Computed values

With r2SCAN+rVV10, we obtain for Ca4Ag2Ga in R-3m a volume of 27.5 Å^3/atom.